When the ligand-exchange pathway from RuHF4 + AlH3 to RuH2F3 + AlH2F in the gas phase is calculated with ωB97X-D3(BJ), the Al-F distance (new bond in the second product) is 1.66 Å, the Al-F Mayer bond order (new bond in the second product) is 1.08 and the Hirshfeld charge on the Al in the second product is 0.61 e.
We ran ωB97X-D3(BJ) on the product complex of the vapor-phase ligand redistribution AlH2F + SiH4 → AlH3 + SiH3F (singlet) and found that its Al-F distance (bond that the reaction breaks) is 2.03 Å, its Al-F Mayer bond order (bond that the reaction breaks) is 0.30, its Si-H distance (bond that the reaction breaks) is 2.78 Å, its Si-H Mayer bond order (bond that the reaction breaks) is 0.06, its Al-H distance (bond that the reaction forms) is 1.61 Å and its Al-H Mayer bond order (bond that the reaction forms) is 0.89.
We ran ωB97X-D3(BJ) on the gas-phase protonolysis TS for AlF3 + CH3C(O)OH → Al(CH3C(O)O)F2 + HF (singlet path) and found that its Al-F distance (breaking bond) is 2.00 Å, its Al-F Mayer bond order (breaking bond) is 0.42, its H-O distance (breaking bond) is 1.66 Å, its H-O Mayer bond order (breaking bond) is 0.06, its Al-O distance (forming bond) is 1.85 Å and its Al-O Mayer bond order (forming bond) is 1.07.
When the ligand-exchange pathway from IrH2F4 + AlH3 to IrH3F3 + AlH2F in the gas phase is calculated with ωB97X-D3(BJ), the Al-F distance (new bond in the second product) is 1.66 Å, the Al-F Mayer bond order (new bond in the second product) is 1.08 and the Hirshfeld charge on the Al in the second product is 0.61 e.
We ran ωB97X-D3(BJ) on the gas-phase reaction AlF3 + HBr → AlBrF2 + HF and found that its Al-F distance (reacting bond in the first reactant) is 1.64 Å, its Al-F Mayer bond order (reacting bond in the first reactant) is 1.15, its Hirshfeld charge on the Al in the first reactant is 0.86 e, its H-Br distance (reacting bond in the second reactant) is 1.42 Å and its H-Br Mayer bond order (reacting bond in the second reactant) is 0.99.
When the activated complex through which WH2F4 and AlH3 exchange ligands in the gas phase to form WH3F3 and AlH2F (singlet path) is calculated with ωB97X-D3(BJ), the Al-F distance (forming bond) is 1.78 Å and the Al-F Mayer bond order (forming bond) is 0.68.